Computed values

bare W(110), Cl atom (bonded to 3 W of the surface; one of 2 alike) of the adsorbed product of the step TiCl3* → TiCl2* + Cl* (earlier: TiCl4 dissociates at its bond to Cl), coverage 0.88 per nm² by PBEsol ΔSCF on r²SCAN+rVV10 geometries (remark: not checked against measurements; the product may have lower forms) -> core-level Cl 2p3/2 binding-energy shift (relative to Cl bonded to Ti in gaseous TiCl4, after adding the adsorbate-free surface's work function) -1.53 eV
α-quartz SiO2 (space group P3221), C on O's site next to interstitial K, in its lowest form at each charge by hybrid DFT (HSE06) (remark: not checked against measurements) -> lowest principal value of the elastic dipole (positive if it expands the crystal) (charge -1, Fermi level at the valence band top) 2.2 eV, middle principal value of the elastic dipole (positive if it expands the crystal) (charge -1, Fermi level at the valence band top) 4.2 eV, highest principal value of the elastic dipole (positive if it expands the crystal) (charge -1, Fermi level at the valence band top) 8.6 eV
monoclinic HfO2 (space group P2_1/c, monoclinic), Ca_Hf-S_O, charge state +2, at the O site coordinated by 3 Hf at 2.04–2.14 Å by DFT (r2SCAN) (remark: such values missed their lab check, which had only other elements) -> initial-state Hf 4f binding-energy shift from the perfect crystal (one atom 2.7 Å from the defect's centre) 0.57 eV, initial-state Hf 4f binding-energy shift from the perfect crystal (one atom 3.3 Å from the defect's centre) 0.41 eV, initial-state Hf 4f binding-energy shift from the perfect crystal (one atom 3.4 Å from the defect's centre) 0.46 eV, initial-state Hf 4f binding-energy shift from the perfect crystal (one atom 3.8 Å from the defect's centre) 0.62 eV
solid Au(CNtBu)(CF3) (CF3 has SMILES F[C-](F)F), molecular crystal, space group P21/c, 8 formula units per primitive cell, an ordered model of a disordered crystal by rev-vdW-DF2 (remark: this method missed its lab check on differences between like compounds; probably too high, as the crystal has no thermal expansion or disorder; a very soft mode may overstate the entropy and pressure) -> sublimation entropy at 298 K and 1 bar 198 J/(mol K)
amorphous indium-zinc oxide (1:3 In:Zn), Zn atom (bonded to 4 O; 3.75 Å from the defect) at an O vacancy (charge +2; the missing O was bonded to 4 Zn; nearest metals Zn at 1.5 Å, Zn at 1.9 Å, Zn at 2.8 Å, Zn at 2.9 Å and Zn at 3.0 Å) by DFT (r2SCAN) (remark: not checked against measurements; a learned potential made the glass; includes a lasting rearrangement of the glass; without the cell's charged background, about 0.2 eV higher per unit of positive charge; with the core hole its sign may differ) -> initial-state Zn 1s binding-energy shift (relative to its element's mean in the defect-free film) -0.20 eV, initial-state Zn 1s binding-energy shift (relative to the same atom without the defect) 0.21 eV
a free-standing (011) film of 8 cation layers cut from polar orthorhombic (Pca21) ZrO2, polar axis c, at -3% biaxial strain, bare by r²SCAN+rVV10 (remark: not checked against measurements; it may have no barrier to the lower form; only metastable) -> mean bond length in cation layer 7 (counted from the polarization's positive face) 2.119 Å, mean bond length in cation layer 8 (counted from the polarization's positive face) 2.082 Å
hydroxylated wurtzite ZnO(0001) with a bridging OH density of 5.6 × 10¹⁴ cm⁻², surface Zn atom (bonded to 4 O; 1.3 Å below the adsorbate-free surface's top heavy atom; one of 2 alike) beside intact adsorbed AlCl3, areal coverage of 0.92 per square nanometer by r²SCAN ΔSCF on r²SCAN+rVV10 geometries (remark: its lab check passed, but had no case like this; the slab has an unscreened polarization field; partly dissociated, with a bond stretched by over 18%; at best metastable, as a reacted form is lower; a bond of the surface opens) -> final-state (screening) part of the Zn 2p3/2 shift (relative to the substrate's own line) 0.23 eV
SiHCl3* on hexagonal La2O3(0001) hydroxylated to 10.0 OH per nm², coverage 0.83 per nm², reacted: split into SiHCl2 (on O) and Cl (on La), 1 Si-Cl bond opened by RPBE-D3//r²SCAN+rVV10 (remark: not checked against measurements; one of several forms of this termination; the surface is metastable, as it has a lower form; other products may be lower) -> reactive adsorption energy from the gas (negative if exothermic) -2.28 eV
gaseous Cr(C6H6)(CO)2⁻, anion of: (benzene)dicarbonylchromium by ωB97M-V//ωB97X-D3(BJ) -> ground-state spin multiplicity 2
β-Si3N4(0001) with surface densities of 6.0 nm⁻² for NH2 and 6.0 nm⁻² for NH, band of the symmetric N-H stretch of weakly hydrogen-bonded NH2 bonded to Si (3 modes per cell) at the reacting site before the step N-H* + Ru(EtCp)(dmpd) → N-Ru(EtCp)* + Hdmpd (dmpd = 2,4-dimethylpentadienyl), cell area 1.5 nm² by rev-vdW-DF2 (remark: such values missed their lab check in r2SCAN+rVV10) -> harmonic wavenumber (intensity-weighted mean) 3391 cm-1
AuSn (space group P63/mmc), NiAs-type structure, in shear on (10-10) along [-12-10], other stresses relaxed by RPBE -> true shear stress (at 21% shear strain) 1.81 GPa
layered hexagonal AlN alloyed with Mg and Hf (16.7% and 16.7% of the cation sublattice, respectively), flat layers imposed, in-plane cell vectors of the wurtzite phase's (0001) plane scaled by -1% biaxial strain, one special quasi-random Al32Mg8Hf8N48 cell by DFT (LDA) (remark: not checked against measurements) -> lattice constant a 3.186 Å, lattice constant c 4.498 Å
bare molybdenum (110) substrate, band of the symmetric stretch of H bonded to Mo and Si (mixed with the antisymmetric stretch of H bonded to Mo and Si; one mode per cell) at the reacting site after the step SiH3* → SiH2* + H* (earlier: SiH4 dissociates at its bond to H), cell area 1.1 nm² by rev-vdW-DF2 (remark: not checked against measurements; the product may have lower forms) -> infrared intensity (per cell, field normal to the surface) 9.0 km/mol
RhAl (space group Pm-3m), P migration by the interstitial mechanism, under 1 bar of P2, as if the solution stayed dilute and no compound formed by PBEsol + harmonic transition-state theory on rescaled r²SCAN geometries and vibrations (remark: not checked against measurements; the small cell strains the interstitial, raising its energy; the small cell strains the saddle, raising its energy) -> log10 of the permeability in atoms/(m s) (100 °C) -49.0, log10 of the permeability in atoms/(m s) (400 °C) -19.3, log10 of the permeability in atoms/(m s) (800 °C) -5.4
HF + SiF3(SiH2SiH3) → SiF4 + Si2H6 (in water), solutes in molecular (undissociated) form, 1 M in pure water, implicit solvation only by r²SCAN-D4/SMD//B3LYP-D4 (remark: checked against only a few measurements; the continuum hydrates HF too weakly) -> Gibbs energy of reaction at 25 °C -130.2 kJ/mol
a single W adatom on Ti(0001) under 3% of biaxial tension by DFT (PBEsol) (remark: functionals disagree on its spin) -> energy change on exchange with a surface atom -1.399 eV
AlTi2C (space group P6_3/mmc, hexagonal), cleavage along the (11-20) plane, MAX-phase structure, cut between atomic planes 1.53 Å apart, with Ti, Al and C outermost on both sides by DFT (r2SCAN) -> density of broken bonds 33.1 per nm², longitudinal elastic stiffness along the plane's normal 324 GPa
atomic N adsorbed on Rh(100) by rev-vdW-DF2 -> net Bader charge on the adsorbate -0.78 e, work function change on adsorption (one adsorbate per 1.16 nm²) 0.05 eV, highest harmonic wavenumber of the adsorbate 361 cm-1
the reaction Hf(HN(CH3)2)(N(CH3)2)3(NH)* → Hf(N(CH3)2)3(NH)* + HN(CH3)2* on Hf/N-terminated HfN(100) by harmonic transition-state theory on r²SCAN+rVV10//rev-vdW-DF2 (remark: the same calculation in rev-vdW-DF2 missed its lab check on barriers; no saddle was found on the path) -> log10 of the forward rate constant in s⁻¹ (200 °C) 6.3, log10 of the forward rate constant in s⁻¹ (300 °C) 7.7, log10 of the forward rate constant in s⁻¹ (400 °C) 8.6, log10 of the backward rate constant in s⁻¹ (300 °C, per site at unit coverages) 1.3
amorphous Al2SiO5, reaction Si-O + H2 → Si-H + H-O of one molecule with one Si-O bond, at one 1.57 Å bond picked for a low transition state, with the attacked Si bonded to 4 O, and the leaving O to 1 Si and 1 Al at an angle of 147° to the bond by PBE0-D3(BJ) on r²SCAN+rVV10 geometries (remark: barely checked against measurements; a learned potential made the glass; other bonds change too; probably about 0.2 eV too low, to judge by coupled cluster on molecules; the search is unsure in glasses with a metal; the highest of 2 saddles; the attacked bond doesn't fully break) -> transition-state energy (relative to the free gas and the empty glass) 1.42 eV, activation barrier (from the molecule's lowest state beside the bond) 1.37 eV
reaction Hf(CH3O)(MeCp)2(CH3)* + H* → Hf(CH3O)(MeCp)2* + CH4* on Si-terminated HfSi(210) (axes b < c < a) by optB88-vdW//rev-vdW-DF2 (remark: this method puts whole depositions too far uphill) -> reaction energy (each species adsorbed separately) -0.80 eV
C2H5_ads → CH3CH_ads + H_ads on aluminum-terminated NiAl(100) by rev-vdW-DF2 -> C-H distance in the transition state (breaking bond) 1.62 Å, magnitude of the transition state's imaginary frequency (rigid slab) 1250 cm-1, net Bader charge on the adsorbate in the transition state -1.43 e, zero-point correction to the forward barrier -0.18 eV
2H-MoS2 (P63/mmc) substitutionally doped with rhenium to 5.8×10²⁰ cm⁻³ (3.12% of the molybdenum sites), non-SOC calculation, bulk layered phase, ordered array of charge-neutral dopants, undoped lattice constants from r2SCAN+rVV10 by TASK on r²SCAN+rVV10 geometries (remark: the same calculation in HSE06 missed its lab check) -> optical effective mass along c (undoped host with as many electrons in rigid bands) 10.2 m_e, optical effective mass perpendicular to c (undoped host with as many electrons in rigid bands) 0.502 m_e
In2O3 (space group Ia-3, cubic), bixbyite structure, uniaxial tension along [111], other stresses relaxed by DFT (r2SCAN) -> volume change (at 13.3% tensile strain) 5.7 %, volume change (at 15% tensile strain) 6.7 %, volume change (at 17.5% tensile strain) 8.5 %